Computed values

We ran transition-state theory on rev-vdW-DF2//r2SCAN+rVV10 on the reaction [C2H2N3]* + HfCp(NMe2)3 → NMe2* + [C2H2N3]Hf(C5H5)(NMe2)2 (HfCp(NMe2)3 = (cyclopentadienyl)tris(dimethylamido)hafnium) at a full inhibitor layer of 1,2,4-triazole (bound by triazole + OH* → C2H2N3* + H2O; 3.4 per nm²), less one molecule per cell, on OH-terminated amorphous SiO₂ (4.1 OH nm⁻²) (1.45 nm² cell, gas at 10 Pa) (remark: not checked against measurements; a higher saddle may lie on the way; an unconfirmed saddle; one patch of a glass that a learned potential made; the slab has a lower form; with estimated vibrations) and found that its log10 of the rate constant from the adsorbed state in s⁻¹ at 250 °C is 4.7.